With PBEsol, we obtain for CsAlTe2 (space group Ama2) a wavenumber of the lowest-lying optical phonon at the Brillouin zone centre (negative if imaginary) of 20.40 1/cm.
Calculations on AuGeLiZn2 (space group I4mm) with PET-OMat-S (machine-learned potential) yield a wavenumber of the lowest-lying optical phonon at the Brillouin zone centre (negative if imaginary) of 68.69 1/cm.
With PBEsol, we obtain for CdHg2ZnTe4 (space group P-4m2) a wavenumber of the lowest-lying optical phonon at the Brillouin zone centre (negative if imaginary) of 24.07 1/cm.
With MACE-MPA-0 (machine-learned potential), we obtain for HfNbCoSi2 (space group I-4m2) a wavenumber of the lowest-lying optical phonon at the Brillouin zone centre (negative if imaginary) of -88.22 1/cm.
Calculations on CsNa2SbSe4 (space group I-42m) with PBEsol yield a wavenumber of the lowest-lying optical phonon at the Brillouin zone centre (negative if imaginary) of 31.35 1/cm, an average electronic part of the relative permittivity of 4.722 and a long-wavelength index of refraction (isotropic average) of 2.173.
With PBEsol, we obtain for C4Mo2SiTi (space group P3m1) a wavenumber of the lowest-lying optical phonon at the Brillouin zone centre (negative if imaginary) of 67.82 1/cm.
With PBEsol, we obtain for AgCu4Sn (space group F-43m) a wavenumber of the lowest-lying optical phonon at the Brillouin zone centre (negative if imaginary) of 69.09 1/cm.
Calculations on Ni7Rh2 (space group Fmmm) with SevenNet-l3i5 (machine-learned potential) yield a wavenumber of the lowest-lying optical phonon at the Brillouin zone centre (negative if imaginary) of 114.1 1/cm.
Calculations on CoHfIrZr (space group F-43m) with MACE-MPA-0 (machine-learned potential) (remark: not the ground state) yield a wavenumber of the lowest-lying optical phonon at the Brillouin zone centre (negative if imaginary) of 79.56 1/cm.
With PET-OMat-S (machine-learned potential), we obtain for AlCo2Hf2Ir2Sn (space group P-4m2) a wavenumber of the lowest-lying optical phonon at the Brillouin zone centre (negative if imaginary) of 90.18 1/cm.
Calculations on SrIrFe (space group Imma) with PBEsol yield a wavenumber of the lowest-lying optical phonon at the Brillouin zone centre (negative if imaginary) of 65.68 1/cm.
With rVV10, we obtain for C12H11Cl3CoN6 (space group P-1) (2 GPa) a wavenumber of the lowest-lying optical phonon at the Brillouin zone centre (negative if imaginary) of 21.03 1/cm.
With HSE06, we obtain for PdSe2Zr6 (space group P-62m) a wavenumber of the lowest-lying optical phonon at the Brillouin zone centre (negative if imaginary) of 97.97 1/cm.
With r2SCAN+D3(BJ), we obtain for C4H7BrINS2 (space group Cc) (6 GPa) a wavenumber of the lowest-lying optical phonon at the Brillouin zone centre (negative if imaginary) of 47.15 1/cm.
With GFN1-xTB (tight binding), we obtain for AlIn4P4Sb (space group Imm2) a wavenumber of the lowest-lying optical phonon at the Brillouin zone centre (negative if imaginary) of -31.05 1/cm.
Calculations on N2SiSnTi4 (space group P-6m2) with PET-OMat-S (machine-learned potential) yield a wavenumber of the lowest-lying optical phonon at the Brillouin zone centre (negative if imaginary) of 98.70 1/cm.
Calculations on Au3PSe4 (space group Pmn21) with PET-OMAD-S (machine-learned potential) yield a wavenumber of the lowest-lying optical phonon at the Brillouin zone centre (negative if imaginary) of 17.39 1/cm.
Calculations on ZnBe2S2Se (space group C222) with PET-OMAD-S (machine-learned potential) yield a wavenumber of the lowest-lying optical phonon at the Brillouin zone centre (negative if imaginary) of 61.59 1/cm.
Calculations on Cu4GeSb3 (space group Pm-3m) with PBEsol yield a wavenumber of the lowest-lying optical phonon at the Brillouin zone centre (negative if imaginary) of 25.44 1/cm.
Calculations on AuN2Nb (space group R-3m) with PET-OMAD-S (machine-learned potential) yield a wavenumber of the lowest-lying optical phonon at the Brillouin zone centre (negative if imaginary) of 12.67 1/cm.
With r²SCAN, we obtain for Co3Fe2Ni2Pd (space group Cmmm) a wavenumber of the lowest-lying optical phonon at the Brillouin zone centre (negative if imaginary) of 142.7 1/cm.
With r2SCAN+D3(BJ), we obtain for C5H6O2 (space group P21/c) (at 4.5 GPa) a wavenumber of the lowest-lying optical phonon at the Brillouin zone centre (negative if imaginary) of 67.98 1/cm.
With PET-MAD-S 1.6 (machine-learned potential), we obtain for Si5Sn7 (space group Pm) a wavenumber of the lowest-lying optical phonon at the Brillouin zone centre (negative if imaginary) of 39.17 1/cm.
With MACE-MPA-0 (machine-learned potential), we obtain for Ni3Pb4 (space group R-3m) a wavenumber of the lowest-lying optical phonon at the Brillouin zone centre (negative if imaginary) of 56.30 1/cm.